Computed values

LDA run on wurtzite Al0.83Sc0.17N alloyed with Gd at 8.33% of the cation sites, 0 GPa, Al36Sc8Gd4N48 quasirandom supercell, single configuration (remark: the same calculation in r2SCAN+rVV10 missed its lab check) finished: electromechanical coupling kt² = 16.5 %
LDA run on wurtzite-structure GaN containing 12.5 at.% magnesium and 12.5 at.% germanium relative to total cations, 0 GPa, Ga36Mg6Ge6N48 quasirandom supercell, single configuration (remark: not checked against measurements) finished: electromechanical coupling kt² = 2.3 %
r2SCAN run on wurtzite AlN with Sc on 16.7% of the cation sites, with the dopants filling adjacent basal planes in turn, stress-free, Al40Sc8N48 cell (remark: the same calculation in r2SCAN+rVV10 missed its lab check) finished: electromechanical coupling kt² = 7.3 %
r²SCAN+rVV10 run on wurtzite AlN alloyed with In at 16.7% of the cation sites, (0001) layer biaxially strained by +2%, one Al40In8N48 quasirandom cell, no configurational averaging (remark: this method missed its lab check) finished: electromechanical coupling kt² = 9.7 %
LDA run on wurtzite-structure AlN containing 8.33 at.% calcium and 8.33 at.% hafnium relative to total cations, (0001) layer biaxially strained by 0%, one Al40Ca4Hf4N48 quasirandom cell, no configurational averaging (remark: the same calculation in r2SCAN+rVV10 missed its lab check) finished: electromechanical coupling kt² = 11.5 %
PBEsol run on wurtzite GaN with Sc on 58.3% of the cation sites, stress-free, one quasi-random Sc28Ga20N48 cell (remark: not checked against measurements) finished: electromechanical coupling kt² = 45.3 %
LDA run on wurtzite AlN alloyed with In at 8.33% of the cation sites, (0001) layer biaxially strained by +3%, one Al44In4N48 quasirandom cell, no configurational averaging (remark: the same calculation in r2SCAN+rVV10 missed its lab check) finished: electromechanical coupling kt² = 15.7 %
LDA run on wurtzite AlN alloyed with Ga at 50% of the cation sites, 0 GPa, Al24Ga24N48 quasirandom supercell, single configuration (remark: the same calculation in r2SCAN+rVV10 missed its lab check) finished: electromechanical coupling kt² = 3.6 %
PBEsol run on wurtzite Ga0.75Sc0.25N alloyed with Y at 4.17% of the cation sites, 0 GPa, Ga34Sc12Y2N48 quasirandom supercell, single configuration (remark: not checked against measurements) finished: electromechanical coupling kt² = 9.1 %
r2SCAN run on wurtzite GaN alloyed with Yb at 4.17% of the cation sites, 0 GPa, Ga46Yb2N48 quasirandom supercell, single configuration (remark: not checked against measurements) finished: electromechanical coupling kt² = 1.9 %
PBEsol run on wurtzite BeO alloyed with Zn at 33.3% of the cation sites, 0 GPa, Be32Zn16O48 quasirandom supercell, single configuration (remark: not checked against measurements) finished: electromechanical coupling kt² = 1.6 %
HSE06 run on wurtzite-structure GaN containing 16.7 at.% magnesium and 16.7 at.% germanium relative to total cations, 0 GPa, Ga32Mg8Ge8N48 quasirandom supercell, single configuration (remark: not checked against measurements) finished: electromechanical coupling kt² = 2.2 %
LDA run on wurtzite AlN alloyed with Y at 33.3% of the cation sites, (0001) layer biaxially strained by +1%, one Al32Y16N48 quasirandom cell, no configurational averaging (remark: the same calculation in r2SCAN+rVV10 missed its lab check) finished: electromechanical coupling kt² = 18.4 %
PBEsol run on wurtzite-structure AlN containing 16.7 at.% calcium and 16.7 at.% silicon relative to total cations, (0001) layer biaxially strained by 0%, one Al32Ca8Si8N48 quasirandom cell, no configurational averaging (remark: the same calculation in r2SCAN+rVV10 missed its lab check) finished: electromechanical coupling kt² = 4.8 %
LDA run on wurtzite GaN with Lu on 33.3% of the cation sites, (0001) film at -1% biaxial strain, one quasi-random Ga32Lu16N48 cell (remark: not checked against measurements) finished: electromechanical coupling kt² = 7.3 %
PBEsol run on wurtzite-type Zn0.67Mg0.33O containing Ce at 2.08% of cation sites and charge-balancing cation vacancies at 2.08% of cation sites, 0 GPa, Zn30Mg16CeO48 quasirandom supercell, single configuration (remark: not checked against measurements) finished: electromechanical coupling kt² = 11.9 %
PBEsol run on wurtzite GaN with In on 16.7% of the cation sites, (0001) film at +2% biaxial strain, one quasi-random Ga40In8N48 cell (remark: not checked against measurements) finished: electromechanical coupling kt² = 3.4 %
LDA run on wurtzite BeO alloyed with Mg at 41.7% of the cation sites, 0 GPa, Be28Mg20O48 quasirandom supercell, single configuration (remark: not checked against measurements) finished: electromechanical coupling kt² = 19.1 %
r²SCAN+rVV10 run on wurtzite GaN alloyed with B at 4.17% of the cation sites, (0001) layer biaxially strained by +2%, one Ga46B2N48 quasirandom cell, no configurational averaging (remark: not checked against measurements) finished: electromechanical coupling kt² = 2.7 %
PBEsol run on wurtzite AlN alloyed with Yb at 16.7% of the cation sites, 0 GPa, Al40Yb8N48 quasirandom supercell, single configuration (remark: the same calculation in r2SCAN+rVV10 missed its lab check) finished: electromechanical coupling kt² = 12.2 %
r²SCAN+rVV10 run on wurtzite-structure AlN containing 8.33 at.% beryllium and 8.33 at.% titanium relative to total cations, 0 GPa, Al40Be4Ti4N48 quasirandom supercell, single configuration (remark: this method missed its lab check) finished: electromechanical coupling kt² = 8.4 %
r2SCAN run on wurtzite-structure GaN containing 25 at.% calcium and 25 at.% hafnium relative to total cations, 0 GPa, Ga24Ca12Hf12N48 quasirandom supercell, single configuration (remark: not checked against measurements) finished: electromechanical coupling kt² = 14.3 %
HSE06 run on Sc-substituted wurtzite GaN (25% of all cation sites) with neighboring c-plane cation layers filled one by one, Ga36Sc12N48 periodic cell, no epitaxial constraint, relaxed lattice (remark: not checked against measurements) finished: electromechanical coupling kt² = 2.0 %
r²SCAN+rVV10 run on wurtzite-structure GaN containing 12.5 at.% beryllium and 12.5 at.% silicon relative to total cations, 0 GPa, Ga36Be6Si6N48 quasirandom supercell, single configuration (remark: not checked against measurements) finished: electromechanical coupling kt² = 0.7 %
r2SCAN run on wurtzite-structure GaN containing 16.7 at.% magnesium and 16.7 at.% zirconium relative to total cations, (0001) layer biaxially strained by -2%, one Ga32Mg8Zr8N48 quasirandom cell, no configurational averaging (remark: not checked against measurements) finished: electromechanical coupling kt² = 4.0 %
r²SCAN+rVV10 run on wurtzite AlN in which Si replaces 8.33% of the cations and C replaces 8.33% of the anions, 0 GPa, Al44Si4C4N44 quasirandom supercell, single configuration (remark: this method missed its lab check) finished: electromechanical coupling kt² = 6.7 %
PBEsol run on wurtzite AlN alloyed with Lu at 16.7% of the cation sites, (0001) layer biaxially strained by -2%, one Al40Lu8N48 quasirandom cell, no configurational averaging (remark: the same calculation in r2SCAN+rVV10 missed its lab check) finished: electromechanical coupling kt² = 6.2 %
r²SCAN+rVV10 run on wurtzite ZnO alloyed with Ca at 25% of the cation sites, (0001) layer biaxially strained by -3%, one Zn36Ca12O48 quasirandom cell, no configurational averaging (remark: not checked against measurements) finished: electromechanical coupling kt² = 9.7 %
r²SCAN+rVV10 run on wurtzite GaN alloyed with Sc at 8.33% of the cation sites, (0001) layer biaxially strained by +2%, one Ga44Sc4N48 quasirandom cell, no configurational averaging (remark: not checked against measurements) finished: electromechanical coupling kt² = 5.3 %
LDA run on wurtzite-structure GaN containing 4.17 at.% calcium and 2.08 at.% tantalum relative to total cations, 0 GPa, Ga45Ca2TaN48 quasirandom supercell, single configuration (remark: not checked against measurements) finished: electromechanical coupling kt² = 2.2 %
LDA run on wurtzite-type ZnO containing Ge at 4.17% of cation sites and charge-balancing cation vacancies at 4.17% of cation sites, 0 GPa, Zn44Ge2O48 quasirandom supercell, single configuration (remark: not checked against measurements) finished: electromechanical coupling kt² = 7.8 %
LDA run on wurtzite AlN with Sc on 25% of the cation sites, (0001) film at +2% biaxial strain, one quasi-random Al36Sc12N48 cell (remark: the same calculation in r2SCAN+rVV10 missed its lab check) finished: electromechanical coupling kt² = 32.0 %